TiNbSnC (space group P6_3mc) by PET-MAD-S 1.6 (machine-learned potential) → stiffness matrix element C44 83.97 GPa, Poisson's ratio from the Hill-averaged bulk and shear moduli 0.255, speed of sound (longitudinal, polycrystalline) 5.530 km s⁻¹, transverse sound velocity vt of the polycrystalline aggregate 3.172 km s⁻¹, Debye temperature from elastic wave velocities 421.7 K
YAu2AgGa2 (space group P-3m1) by MACE-MPA-0 (machine-learned potential) → stiffness matrix element C44 20.83 GPa, Poisson's ratio from the Hill-averaged bulk and shear moduli 0.358, speed of sound (longitudinal, polycrystalline) 3.393 km s⁻¹, transverse sound velocity vt of the polycrystalline aggregate 1.594 km s⁻¹, Debye temperature from elastic wave velocities 198.8 K
SrZn2P2 (space group P-3m1) by PET-OMAD-S (machine-learned potential) → stiffness matrix element C44 39.34 GPa, Poisson's ratio from the Hill-averaged bulk and shear moduli 0.230, speed of sound (longitudinal, polycrystalline) 5.225 km s⁻¹, transverse sound velocity vt of the polycrystalline aggregate 3.095 km s⁻¹, Debye temperature from elastic wave velocities 376.8 K
CdIn4P4S (space group R3m) by PET-OMAD-S (machine-learned potential) → stiffness matrix element C44 24.15 GPa, Poisson's ratio from the Hill-averaged bulk and shear moduli 0.302, speed of sound (longitudinal, polycrystalline) 4.564 km s⁻¹, transverse sound velocity vt of the polycrystalline aggregate 2.430 km s⁻¹, Debye temperature from elastic wave velocities 275.3 K
Ta3Ru (space group Fm-3m) by r²SCAN → stiffness matrix element C44 71.57 GPa, Poisson's ratio from the Hill-averaged bulk and shear moduli 0.341, speed of sound (longitudinal, polycrystalline) 4.682 km s⁻¹, transverse sound velocity vt of the polycrystalline aggregate 2.298 km s⁻¹, Debye temperature from elastic wave velocities 300.7 K
MoTa2W3 (space group P-3m1) by PET-OMat-S (machine-learned potential) → stiffness matrix element C44 98.79 GPa, Poisson's ratio from the Hill-averaged bulk and shear moduli 0.338, speed of sound (longitudinal, polycrystalline) 4.742 km s⁻¹, transverse sound velocity vt of the polycrystalline aggregate 2.348 km s⁻¹, Debye temperature from elastic wave velocities 307.1 K
NaAgYInI6 (space group R3) by PET-OMat-S (machine-learned potential) → stiffness matrix element C44 4.89 GPa, highest Gamma-point phonon wavenumber of the calculated cell 149.2 cm^-1, formation energy referenced to the R3 phases of Na2YInI6 and Ag2YInI6 0.779 meV/atom, Poisson's ratio from the Hill-averaged bulk and shear moduli 0.375, speed of sound (longitudinal, polycrystalline) 2.109 km s⁻¹, transverse sound velocity vt of the polycrystalline aggregate 0.942 km s⁻¹
Cd4HgSe2Te3 (space group R3m) by PET-MAD-S 1.6+D3(BJ) (machine-learned potential) → stiffness matrix element C44 11.60 GPa, Poisson's ratio from the Hill-averaged bulk and shear moduli 0.362, speed of sound (longitudinal, polycrystalline) 3.144 km s⁻¹, transverse sound velocity vt of the polycrystalline aggregate 1.462 km s⁻¹, Debye temperature from elastic wave velocities 154.2 K
LaNaSeTe (space group R-3m) by SevenNet-l3i5 (machine-learned potential) → stiffness matrix element C44 15.97 GPa, Poisson's ratio from the Hill-averaged bulk and shear moduli 0.365, speed of sound (longitudinal, polycrystalline) 3.248 km s⁻¹, transverse sound velocity vt of the polycrystalline aggregate 1.497 km s⁻¹, Debye temperature from elastic wave velocities 157.2 K
BeCu2Cl4 (space group I-42m) by GFN1-xTB (tight binding) → stiffness matrix element C44 14.25 GPa, Poisson's ratio from the Hill-averaged bulk and shear moduli 0.366, speed of sound (longitudinal, polycrystalline) 3.931 km s⁻¹, transverse sound velocity vt of the polycrystalline aggregate 1.808 km s⁻¹, Debye temperature from elastic wave velocities 218.3 K
CaInVF6 (space group P312) by PET-OMat-S (machine-learned potential) → stiffness matrix element C44 9.67 GPa, Poisson's ratio from the Hill-averaged bulk and shear moduli 0.335, speed of sound (longitudinal, polycrystalline) 3.577 km s⁻¹, transverse sound velocity vt of the polycrystalline aggregate 1.781 km s⁻¹, Debye temperature from elastic wave velocities 224.5 K
NiAl4Ge (space group P4/mmm) by PET-OMat-S (machine-learned potential) → stiffness matrix element C44 31.05 GPa, Poisson's ratio from the Hill-averaged bulk and shear moduli 0.316, speed of sound (longitudinal, polycrystalline) 5.806 km s⁻¹, transverse sound velocity vt of the polycrystalline aggregate 3.009 km s⁻¹, Debye temperature from elastic wave velocities 389.8 K
K2MgTiTe4 (space group I-42m) by PET-OMAD-S (machine-learned potential) → stiffness matrix element C44 9.71 GPa, Poisson's ratio from the Hill-averaged bulk and shear moduli 0.268, speed of sound (longitudinal, polycrystalline) 2.829 km s⁻¹, transverse sound velocity vt of the polycrystalline aggregate 1.593 km s⁻¹, Debye temperature from elastic wave velocities 165.7 K
CaHgO2 (space group P6_3/mmc) by MACE-MPA-0 (machine-learned potential) → stiffness matrix element C44 2.95 GPa, Poisson's ratio from the Hill-averaged bulk and shear moduli 0.388
TaIrNiZn (space group I-4m2) by SevenNet-l3i5 (machine-learned potential) → stiffness matrix element C44 59.20 GPa, Poisson's ratio from the Hill-averaged bulk and shear moduli 0.397
YCu2Zn3 (space group P6/mmm) by SevenNet-l3i5 (machine-learned potential) → stiffness matrix element C44 31.11 GPa, Poisson's ratio from the Hill-averaged bulk and shear moduli 0.333, speed of sound (longitudinal, polycrystalline) 4.414 km s⁻¹, transverse sound velocity vt of the polycrystalline aggregate 2.208 km s⁻¹, Debye temperature from elastic wave velocities 291.2 K